Task: estimate the PBE+D3 result for In2GaAl3As6 in Cm.
Answer: direction-averaged hole mass m_h (harmonic mean) 0.107 m0

Task: estimate the DFT-PBE result for Ge5SnN8 in Pm (+0.5% biaxial strain in the (100) plane) (remark: doubtful).
Answer: direction-averaged hole mass m_h (harmonic mean) 8.450 m0

Task: estimate the DFT-PBE result for AlGe2TaO6 in Fm-3m (remark: doubtful).
Answer: direction-averaged hole mass m_h (harmonic mean) 0.668 m0

Task: estimate the DFT-r2SCAN result for HfSeS in P3m1.
Answer: direction-averaged hole mass m_h (harmonic mean) 0.331 m0

Task: estimate the DFT-PBEsol result for a free-standing 2D crystal of LiBiBr4 (+0.5% biaxial strain in its plane).
Answer: direction-averaged hole mass m_h (harmonic mean) 1.067 m0, elastic strain energy 0.152 meV atom⁻¹ and average in-plane stress (tensile positive) 0.118 N/m

Task: estimate the GLLB-SC result for YInGa4Al2N8 in Pm (-2.4% uniaxial strain along [100]).
Answer: direction-averaged hole mass m_h (harmonic mean) 1.111 m0

Task: estimate the DFT-PBE result for Li4Hg2SiGeO8 in Pm (remark: doubtful).
Answer: direction-averaged hole mass m_h (harmonic mean) 1.436 m0

Task: estimate the DFT-PBEsol result for InAlO3 in R3c (remark: doubtful).
Answer: direction-averaged hole mass m_h (harmonic mean) 2.702 m0

Q: What does mBJ give for Pb2HfTiO6 in Fm-3m (-2.4% uniaxial strain along [110])?
A: The direction-averaged hole mass m_h (harmonic mean) is 0.544 m0.

Task: estimate the DFT (LDA) result for ScZnAlO4 in R3m (remark: doubtful).
Answer: direction-averaged hole mass m_h (harmonic mean) 1.691 m0

Q: What does DFT (LDA) give for MoSeS (molybdenum sulfoselenide) in P-3m1 (+1.6% biaxial strain in the (0001) plane, other dimensions held) (remark: doubtful: the gap is so narrow that the bands may be inverted)?
A: The direction-averaged hole mass m_h (harmonic mean) is 0.828 m0.

Q: What does vdW-DF-C09 give for MgZn2O3 in P3m1?
A: The direction-averaged hole mass m_h (harmonic mean) is 0.814 m0.